Simulation summary

compound	symmetry	theory	magnetic moment [Bohr magnetons per atom]
LaOS	Cmce	r2SCAN	0.0